DFT results

[r²SCAN] low-density amorphous InGaZnO4 (5.53 g/cm³), O atom (bonded to 2 In and 1 Ga; 2.61 Å from the defect) at interstitial H (charge -1; as a hydroxyl; nearest metals In at 2.5 Å, Ga at 2.5 Å, Ga at 2.6 Å, Zn at 2.6 Å and In at 3.1 Å) (remark: such values missed their lab check; a learned potential made the glass; metals trap two of the electrons, and in HSE06 such forms are almost never as stable as charge +1; includes a lasting rearrangement of the glass): nuclear quadrupole coupling constant C_Q of ¹⁷O = 5.14 MHz, quadrupolar asymmetry parameter ηQ = 0.53